DFT results

* alpha-quartz SiO₂, defect pair of a zirconium-on-silicon substitution and the oxygen self-interstitial, charge 0, C1 symmetry, atom: the defect's O, with 1 O and 1 Zr as neighbours: HSE06 at r2SCAN's lattice ωE (stiffest axis, all other atoms clamped) 692 cm-1
* amorphous oxide of In and Ga in the atomic ratio 1:5, Ga atom (neighbours O at 1.82, 1.84, 2.05 and 2.07 Å; H at 1.68 Å; nearest metal Ga at 2.97 Å; 1.68 Å from the defect) at an O vacancy holding one H (charge -1; as H on metal; the missing O was bonded to 3 Ga; nearest metals Ga at 1.8 Å, Ga at 1.9 Å, Ga at 2.2 Å, Ga at 3.3 Å and Ga at 3.9 Å): LAK on r2SCAN geometries (remark: such values missed their lab check; a learned potential made the glass; metals trap two of the electrons, and in HSE06 such forms are almost never as stable as charge +1) NQCC C_Q for Ga-71 -17.0 MHz, η (EFG) 0.63
* cubic In₂O₃, indium vacancy, charge -2, spin 1/2, on the In site with 6 O at a mean 2.19 Å, about C1 symmetry, nucleus: O with 3 In at 2.09 to 2.15 Å, 3.04 Å from the atom with the most spin: r2SCAN on HSE06 geometries (remark: this charge is never the stable one; in a test radical the isotropic part was over 25% off the all-electron value) ¹⁷O isotropic hyperfine coupling constant -19.4 MHz, axial component of the ¹⁷O hyperfine tensor, (A∥ − A_iso)/2 -16.4 MHz
* exchange reaction MoO₂Cl₂(g) + Al(C₂H₅)₃(g) → MoO₂(C₂H₅)Cl(g) + Al(C₂H₅)₂Cl(g): CCSD(T)//ωB97X-D3(BJ) (remark: not checked against measurements) H(products) − H(reactants) at 298 K -67.4 kJ/mol